First-principles data

## Li10Zn4O9 (P42/nmc)
r2SCAN meta-GGA results
isochoric specific heat at 298 K: 0.886 J/(g K)

## MgZrN2 (I41/amd)
r2SCAN meta-GGA results
isochoric specific heat at 298 K: 0.530 J/(g K)

## K2(HCO3)F·H2O (P21/m)
r2SCAN meta-GGA results
isochoric specific heat at 298 K: 0.937 J/(g K)

## CoAl2Cl8 (C2/c)
r2SCAN+U+rVV10 results
isochoric specific heat at 298 K: 0.617 J/(g K)

## CaY2S4 (Pnma)
r2SCAN meta-GGA results
isochoric specific heat at 298 K: 0.465 J/(g K)

## AuGaSe2 (I-42m)
r2SCAN+rVV10 results
isochoric specific heat at 298 K: 0.224 J/(g K)

## SrPdF5 (C2/c)
r2SCAN meta-GGA results
isochoric specific heat at 298 K: 0.523 J/(g K)

## SrMoO4 (P21/c)
r2SCAN meta-GGA results
isochoric specific heat at 298 K: 0.463 J/(g K)

## Cd2Mn3O8 (C2/m)
r2SCAN+U results
isochoric specific heat at 298 K: 0.460 J/(g K)

## GeTe2 (I-42d)
r2SCAN+rVV10 results
isochoric specific heat at 298 K: 0.219 J/(g K)

## K2Cu2GeS4 (P2/c)
r2SCAN meta-GGA results
isochoric specific heat at 298 K: 0.514 J/(g K)

## InSbSe (Pm)
r2SCAN+rVV10 results
isochoric specific heat at 298 K: 0.229 J/(g K)

## Cs2PbCl6 (Fm-3m)
r2SCAN+rVV10 results
isochoric specific heat at 298 K: 0.314 J/(g K)

## KHoBeF6 (P21/m)
r2SCAN meta-GGA results
isochoric specific heat at 298 K: 0.554 J/(g K)

## MgO (P63mc)
r2SCAN meta-GGA results
isochoric specific heat at 298 K: 0.891 J/(g K)

## NiAs2O6 (P-31m)
r2SCAN+U results
isochoric specific heat at 298 K: 0.497 J/(g K)

## monoclinic NdAl3(BO3)4 (C2/c)
r2SCAN meta-GGA results
isochoric specific heat at 298 K: 0.634 J/(g K)

## sulvanite-type Cu3TaTe4
r2SCAN+rVV10 results
isochoric specific heat at 298 K: 0.217 J/(g K)

## AgBi4F13 (I-4)
r2SCAN meta-GGA results
isochoric specific heat at 298 K: 0.340 J/(g K)

## NiMn4O8 (C2/m)
r2SCAN+U results
isochoric specific heat at 298 K: 0.574 J/(g K)

## Na3Li3Cr2F12 garnet
r2SCAN+U results
isochoric specific heat at 298 K: 0.962 J/(g K)

## HfZr2Ni4Bi2Sb2 (I-42m)
r2SCAN meta-GGA results
isochoric specific heat at 298 K: 0.206 J/(g K)

## MgCrO4 (C2/m)
r2SCAN meta-GGA results
isochoric specific heat at 298 K: 0.756 J/(g K)

## BaTe3O7 (P21/c)
r2SCAN meta-GGA results
isochoric specific heat at 298 K: 0.346 J/(g K)